DFT results

- Fe2Si in P-3m1, double counting: fixed, bands: r2scan, kelvin: 1200: r2SCAN+DMFT at 1200 K with a fixed double counting, paramagnetic, with an assumed rate for phonons paramagnetic-state electrical resistivity at 1200 K from dynamical mean-field theory 235 μΩ cm, paramagnetic DMFT Seebeck coefficient at 1200 K -37.2 uV/K